With HSE06, we obtain for CoPdNi2 (I-4m2, tetragonal) (remark: doubtful: it includes the strain energy of another functional's geometry) an E_f of -0.12 eV per atom.
With HSE06, we obtain for Pb3SSe2 (C2/c, monoclinic) (remark: doubtful: it includes the strain energy of another functional's geometry) an E_f of -0.59 eV per atom.
Calculations on CaAg4P2 (P42/mnm, tetragonal) with PBEsol yield an E_f of -0.33 eV per atom.
Calculations on HfZrN2 (Pmmn) with PBEsol yield an E_f of -1.98 eV per atom.
With PET-OMat-S (machine-learned potential), we obtain for a freestanding sheet of HfTaS3Se (Pm, monoclinic) (1-layer slab) (remark: doubtful: it includes the strain energy of another functional's geometry) an E_f of -1.24 eV per atom.
With r2SCAN, we obtain for ScAg8 (I4/mmm, tetragonal) an E_f of -0.05 eV per atom.
With MACE-MPA-0 (machine-learned potential), we obtain for Zr3US4Se4 (Pm, monoclinic) an E_f of -1.31 eV per atom.
Calculations on RuBiAs (P21/c, monoclinic) with rev-vdW-DF2 (remark: doubtful: it includes the strain energy of another functional's geometry) yield an E_f of 0.00 eV per atom.
Calculations on Ag4Cu (R-3m, rhombohedral) with PBEsol yield an E_f of 0.06 eV per atom.
Calculations on Ca2ScO3 (Immm) with r2SCAN yield an E_f of -3.14 eV per atom.
With SevenNet-l3i5 (machine-learned potential), we obtain for Sr4TaNb3O14 (Amm2, orthorhombic) an E_f of -2.90 eV per atom.
Calculations on Co3Ga2Ge2 (Immm, orthorhombic) with LDA (remark: doubtful: it includes the strain energy of another functional's geometry) yield an E_f of -0.26 eV per atom.
Calculations on Cd2Zn6SeSTe6 (Cm, monoclinic) with r2SCAN yield an E_f of -0.63 eV per atom.
Calculations on Y3Ni2AuIn3 (P-62m) with HSE06 (remark: doubtful: it includes the strain energy of another functional's geometry) yield an E_f of -0.64 eV per atom.
Calculations on AgIn3Sb2Te2 (P-4m2, tetragonal) with optB88-vdW (remark: doubtful: it includes the strain energy of another functional's geometry) yield an E_f of -0.16 eV per atom.
Calculations on HfGeSe4 (I41/a, tetragonal) with PBEsol yield an E_f of -0.64 eV per atom.
With r2SCAN, we obtain for PbSnSSe (R3m, rhombohedral) an E_f of -0.55 eV per atom.
With MS-PBEl, we obtain for RbNa2SbO4 (I-42m) (remark: doubtful: it includes the strain energy of another functional's geometry) an E_f of -1.57 eV per atom.
With WC, we obtain for KRbCoF6 (F-43m) (remark: doubtful: it includes the strain energy of another functional's geometry) an E_f of -2.19 eV per atom.
With r²SCAN+SOC, we obtain for Sc4Zr (I4/m, tetragonal) (remark: doubtful: it includes the strain energy of another functional's geometry) an E_f of 0.04 eV per atom.
With PET-OMat-S (machine-learned potential), we obtain for Cd2Zn4STe4Se (Cm, monoclinic) an E_f of -0.52 eV per atom.
Calculations on Sr2Ca2SiGe3N4 (Pm, monoclinic) with LDA (remark: doubtful: it includes the strain energy of another functional's geometry) yield an E_f of -0.90 eV per atom.
With PBEsol, we obtain for MoIr8 (I4/mmm) an E_f of -0.15 eV per atom.
With PET-MAD-S 1.6 (machine-learned potential), we obtain for Cs2Rb2Ag3AuS2Se2 (P1, triclinic) an E_f of -0.82 eV per atom.